Simulation summary

ordered Mg₂.₅Zn₀.₅Al (Cmcm, No. 63) by DFT-r2SCAN → colour CIELAB (L*) 95, colour CIELAB (a*) 0.00, colour CIELAB (b*) 0.00, colour CIELAB (C*) 0.00
intermetallic SrAg₃Al (Cmcm, No. 63) by DFT-r2SCAN → colour CIELAB (L*) 87, colour CIELAB (a*) -1, colour CIELAB (b*) 7, colour CIELAB (C*) 7
intermetallic SrRhBi (P2₁/c, No. 14) by r2SCAN+rVV10 → colour CIELAB (L*) 74, colour CIELAB (a*) 1, colour CIELAB (b*) 5, colour CIELAB (C*) 5
intermetallic MgNi₄Bi (F4̄3m, No. 216) by DFT-r2SCAN → colour CIELAB (L*) 81, colour CIELAB (a*) 2, colour CIELAB (b*) 6, colour CIELAB (C*) 6
SrCo₃B₂ (strontium cobalt boride) (P6/mmm, No. 191) by DFT-r2SCAN → colour CIELAB (L*) 73, colour CIELAB (a*) -1, colour CIELAB (b*) 2, colour CIELAB (C*) 2
Au6ZnSn (C2/m) by DFT-r2SCAN → colour CIELAB (L*) 87, colour CIELAB (a*) 0.00, colour CIELAB (b*) 10, colour CIELAB (C*) 10
intermetallic Pd₁₂AlBi₃ (P4/mmm, No. 123) by DFT-r2SCAN → colour CIELAB (L*) 85, colour CIELAB (a*) -1, colour CIELAB (b*) 1, colour CIELAB (C*) 1
intermetallic HfMnNiAl₅ (I4mm, No. 107) by DFT-r2SCAN → colour CIELAB (L*) 79, colour CIELAB (a*) 0.00, colour CIELAB (b*) 4, colour CIELAB (C*) 4
CaY6S8 (Fm-3m) by DFT-r2SCAN → colour CIELAB (L*) 49, colour CIELAB (a*) 43, colour CIELAB (b*) 39, colour CIELAB (C*) 58
CuInZrTeSe₂ (Cmcm, No. 63) by r2SCAN+rVV10 → colour CIELAB (L*) 72, colour CIELAB (a*) 1, colour CIELAB (b*) 2, colour CIELAB (C*) 2
intermetallic Y₂ZnGa₅ (I4mm, No. 107) by DFT-r2SCAN → colour CIELAB (L*) 88, colour CIELAB (a*) -1, colour CIELAB (b*) 0.00, colour CIELAB (C*) 1
Ag2Zn9Al (P4/mmm) by DFT-r2SCAN → colour CIELAB (L*) 94, colour CIELAB (a*) 2, colour CIELAB (b*) 6, colour CIELAB (C*) 7